| Crystal | Space group | Method | Result |
|---|---|---|---|
| orthorhombic La<sub>3</sub>Rh<sub>2</sub>Al<sub>9</sub> | No. 71 | DFT (r2SCAN) | electrons per atom (filled shells, Al 3p) 2.1; band centre from the Fermi level (filled shells, Al 3p) -2.90 eV |
| monoclinic CrBr<sub>2</sub>·2H<sub>2</sub>O | No. 12 | r2SCAN+U+rVV10 | electrons per atom (filled shells, Br 4p) 5.6; band centre from the valence band top (filled shells, Br 4p) -3.37 eV |
| orthorhombic La<sub>2</sub>Ru<sub>2</sub>Al | No. 64 | DFT (r2SCAN) | electrons per atom (filled shells, La 5d) 2.2; band centre from the Fermi level (filled shells, La 5d) -2.14 eV; electrons per atom (filled shells, La 4f) 0.2; band centre from the Fermi level (filled shells, La 4f) -1.59 eV; electrons per atom (filled shells, Ru 4d) 7.5; band centre from the Fermi level (filled shells, Ru 4d) -1.88 eV |
| cubic ScCoPtSn | No. 216 | DFT (r2SCAN) | electrons per atom (filled shells, Sn 5s) 1.4; band centre from the Fermi level (filled shells, Sn 5s) -8.87 eV; electrons per atom (filled shells, Sn 5p) 3.2; band centre from the Fermi level (filled shells, Sn 5p) -4.16 eV |
| tetragonal Ni<sub>2</sub>RuGa<sub>3</sub> | No. 123 | DFT (r2SCAN) | electrons per atom (filled shells, Ni 3d) 8.9; band centre from the Fermi level (filled shells, Ni 3d) -2.22 eV; electrons per atom (filled shells, Ru 4d) 7.6; band centre from the Fermi level (filled shells, Ru 4d) -2.42 eV; electrons per atom (filled shells, Ga 4s) 1.0; band centre from the Fermi level (filled shells, Ga 4s) -7.86 eV |
| tetragonal Rb<sub>2</sub>PbI<sub>2</sub>F<sub>2</sub> | No. 139 | r2SCAN+rVV10 | electrons per atom (filled shells, Rb 4p) 6.0; band centre from the valence band top (filled shells, Rb 4p) -10.03 eV; electrons per atom (filled shells, Pb 6s) 1.9; band centre from the valence band top (filled shells, Pb 6s) -6.20 eV; electrons per atom (filled shells, Pb 6p) 1.0; band centre from the valence band top (filled shells, Pb 6p) -3.63 eV |
| monoclinic Sr<sub>2</sub>Pd<sub>6</sub>SiSb | No. 12 | DFT (r2SCAN) | electrons per atom (filled shells, Sb 5p) 3.8; band centre from the Fermi level (filled shells, Sb 5p) -3.32 eV |
| FePt | Pmma | DFT (r2SCAN) | electrons per atom (filled shells, Fe 3d) 6.5; band centre from the Fermi level (filled shells, Fe 3d) -3.53 eV; electrons per atom (filled shells, Pt 5d) 9.1; band centre from the Fermi level (filled shells, Pt 5d) -3.79 eV |
| γ-zirconium phosphate (Zr(H<sub>2</sub>PO<sub>4</sub>)(PO<sub>4</sub>)·2H<sub>2</sub>O) | - | r2SCAN+rVV10 | electrons per atom (filled shells, Zr 4d) 1.7; band centre from the valence band top (filled shells, Zr 4d) -3.83 eV; electrons per atom (filled shells, H 1s) 0.4; band centre from the valence band top (filled shells, H 1s) -6.62 eV; electrons per atom (filled shells, P 3p) 1.0; band centre from the valence band top (filled shells, P 3p) -5.14 eV |
| tetragonal Y<sub>2</sub>PdZn<sub>3</sub>Al<sub>4</sub> | No. 115 | DFT (r2SCAN) | electrons per atom (filled shells, Y 4d) 2.3; band centre from the Fermi level (filled shells, Y 4d) -2.08 eV; electrons per atom (filled shells, Pd 4d) 9.4; band centre from the Fermi level (filled shells, Pd 4d) -3.62 eV; electrons per atom (filled shells, Zn 3d) 9.9; band centre from the Fermi level (filled shells, Zn 3d) -7.77 eV |
| monoclinic C<sub>8</sub>H<sub>8</sub>BrClO | No. 14 | r2SCAN+rVV10 | electrons per atom (filled shells, Br 4p) 5.1; band centre from the valence band top (filled shells, Br 4p) -2.29 eV; electrons per atom (filled shells, Cl 3p) 5.1; band centre from the valence band top (filled shells, Cl 3p) -3.31 eV |
| CaAl2B28 | P1 | DFT (r2SCAN) | electrons per atom (filled shells, Al 3p) 1.3; band centre from the valence band top (filled shells, Al 3p) -7.59 eV; electrons per atom (filled shells, B 2p) 2.4; band centre from the valence band top (filled shells, B 2p) -4.82 eV |
| Ca5Au2Ge | I4/mcm | DFT (r2SCAN) | electrons per atom (filled shells, Au 5d) 9.8; band centre from the Fermi level (filled shells, Au 5d) -4.92 eV; electrons per atom (filled shells, Ge 4s) 1.8; band centre from the Fermi level (filled shells, Ge 4s) -7.88 eV; electrons per atom (filled shells, Ge 4p) 4.3; band centre from the Fermi level (filled shells, Ge 4p) -1.60 eV |
| tetragonal BaAu<sub>12</sub> | No. 139 | DFT (r2SCAN) | electrons per atom (filled shells, Ba 5p) 6.0; band centre from the Fermi level (filled shells, Ba 5p) -13.49 eV; electrons per atom (filled shells, Au 5d) 9.8; band centre from the Fermi level (filled shells, Au 5d) -4.22 eV |
| Ca4Te2SeS | P2/m | r2SCAN+rVV10 | electrons per atom (filled shells, S 3p) 5.4; band centre from the valence band top (filled shells, S 3p) -2.49 eV |
| tetragonal Sc<sub>4</sub>Fe<sub>3</sub>Al<sub>16</sub> | No. 123 | DFT (r2SCAN) | electrons per atom (filled shells, Sc 3d) 2.1; band centre from the Fermi level (filled shells, Sc 3d) -2.05 eV; electrons per atom (filled shells, Fe 3d) 7.1; band centre from the Fermi level (filled shells, Fe 3d) -2.07 eV; electrons per atom (filled shells, Al 3p) 2.2; band centre from the Fermi level (filled shells, Al 3p) -3.45 eV |